low-density amorphous InGaZnO4 (5.53 g/cm³), O atom (of a hydroxyl; neighbours In at 2.08 Å (which has 4 O), In at 2.15 Å (5 O); H at 0.981 Å; 0.98 Å from the defect) at an O vacancy holding two H (charge +2; as one H on metal and a hydroxyl; the missing O was bonded to 4 In; nearest metals In at 2.3 Å, In at 2.3 Å, In at 2.3 Å, In at 2.6 Å and Ga at 3.6 Å); r2SCAN ΔSCF (remark: a learned potential made the glass; without the cell's charged background, about 0.2 eV higher per unit of positive charge); oxygen 1s core-level binding energy minus its mean value in the film without defects 1.07 eV
clean Si(001)-2×1, reaction C2H2(g) → C2H2* (addition to dangling bonds; one C atom bonds to each site) at neighbouring atoms of two dimers in one row (bare Si and bare Si), 2.36 nm² cell; r2SCAN+rVV10 (remark: a state with two lone dangling bonds may have a lower, spin-polarized form; other bonds change too); d(C–Si) in the product (shorter of the two new bonds) 1.91 Å; newly formed C-Si bond length in the product (longer of two) 1.91 Å
isolated slab with 6 metal-atom layers built from bulk P21/c HfO2 in the (001) orientation, with 4 H2O taken up on each face per 26 Å² cell; PBEsol on r2SCAN+rVV10 geometries (remark: the same calculation in r2SCAN+rVV10 missed its lab check); surface energy per unit area (mean of both faces, relative to the crystal and free H2O at 0 K) -1.1 J/m^2; E_ads per H2O on the clean slab (negative if exothermic) -1.144 eV
the reaction Ru(dmpd)* + O* → Ru* + CH3C(CH2)CHC(CH3)CH2O* on Ru(10-11), dmpd: 2,4-dimethylpentadienyl; harmonic transition-state theory on rev-vdW-DF2 (remark: this method missed its lab check on barriers; the saddle is only one stage's, and another may be higher; a much lower path may exist; DFT didn't follow the whole path); common logarithm of the rate constant of the forward reaction in s⁻¹ per site, at 200 °C and unit coverages -18.9; common logarithm of the rate constant of the forward reaction in s⁻¹ per site, at 300 °C and unit coverages -13.1; common logarithm of the rate constant of the forward reaction in s⁻¹ per site, at 400 °C and unit coverages -9.0; common logarithm of the rate constant of the back reaction in s⁻¹ per site, at 300 °C and unit coverages -3.1
MoOCl4 on the (110) surface of molybdenum precovered with 8.0 chlorine atoms per nm², 1.12 nm² cell; rev-vdW-DF2 (remark: this method missed its lab check on clean surfaces; the layer rearranges into a higher form than its reference, and a lower one may exist; an adsorbed state may be short-lived); adsorption energy (negative values indicate binding) -1.33 eV
α-quartz O2Si (#154), H_i-As_Si pair, charge 0, atom: As with 3 O at 1.77 to 1.79 Å, part of the defect; PBEsol ΔSCF on r2SCAN geometries (remark: such values missed their lab check); ΔEB(As 3d) relative to As_Si (q = +1) -2.90 eV
4H-CSi, point defect Mo_Si, in its lowest form at each charge; DD-r2SCAN (remark: not checked against measurements); relaxation volume in charge state +2 with the Fermi level at the valence band maximum 5.2 Å^3; relaxation volume at charge +2, Fermi level at the bottom of the conduction band 6.1 Å^3; rate of change of the formation energy with equibiaxial tensile strain in (001), charge +2, Fermi level at the top of the valence band -221 meV/%; strain derivative of the defect formation energy under uniaxial tension along [100], charge state +2, Fermi level at the VBM -88 meV/%
the aqueous cleavage of the Si-N bond of Si(NH2)3-N(CH3)SiH3 (a cluster model of SiCN) by OH⁻, 3 further explicit waters, etchant at 1 mol/L, associative path; r2SCAN-D4/SMD//B3LYP-D4 (remark: this method missed its lab check; in ωB97M-V/SMD it lies below a neighboring minimum, so is no barrier from that side); relative Gibbs energy of the third transition state (hydrogen transfer, 25 °C, separated reactants = 0) 40.6 kJ mol⁻¹
Mn at the Mo(110)/α-Al2O3(0001) coincidence interface with Al-terminated α-Al2O3, substituting on the most open Mo site, one solute atom per 0.77 nm², matched at 11:4 surface cells, rotated by 7.1°, Al2O3 strained by 2.4% and -3.9%; r2SCAN meta-GGA (remark: not checked against measurements; an idealized interface, with no sites tried inside the Al2O3; the cell's two interfaces act on each other across the thin layer); segregation energy relative to a substitutional site in bulk Mo (negative = favorable segregation) 0.04 eV